Computed values

ordered Cs0.5Li0.5OsO4 [C2/m, #12] by r²SCAN => energy above hull 26 meV/atom, cohesive energy 4.80 eV/atom, density 5.00 g/cm³, formation energy with spin-orbit coupling -1.363 eV/atom
Ni5Rh2Zn [Fmmm, #69] by r²SCAN => mean Bader basin volume (Ni) 10.9 Å³, mean Bader basin volume (Rh) 14.4 Å³, mean Bader basin volume (Zn) 10.7 Å³
La2Ru2I [P63/mmc, #194] by r²SCAN+rVV10 => permittivity at 633 nm (ε1) 6.8, permittivity at 633 nm (ε2) 15
Cr2As [P-62m] by r²SCAN => electrons per atom (filled shells, Cr 3d) 5.1, band centre from the Fermi level (filled shells, Cr 3d) -2.04 eV, electrons per atom (filled shells, As 4s) 1.5, band centre from the Fermi level (filled shells, As 4s) -12.18 eV, electrons per atom (filled shells, As 4p) 4.0, band centre from the Fermi level (filled shells, As 4p) -4.38 eV